Calculated properties

YCoRhB2C [#119] was studied in HSE, where its computed band gap equals 0.00 eV.

Within HSE, a slab model of the (0001) surface of Mg2CuAl (around 13 Å in thickness, indices relative to the ordered structure's axes, outermost Mg exchanged for Cd) is found to have a computed band gap of 0.00 eV.

Hafnium incorporated on the vanadium sublattice in paramontroseite VO2 (1 out of 8) was studied in HSE (remark: doubtful: the cells may differ in a second way, such as a distortion that only some of them made, so their differences needn't come from the stated change), where its largest spin moment on one atom equals 1.429 μB.

Within DFT-LDA, a neutral Si vacancy in K3SiTe3 [C2/m] (28-atom cell, from the pure elements) is found to have a formation energy of 2.80 eV.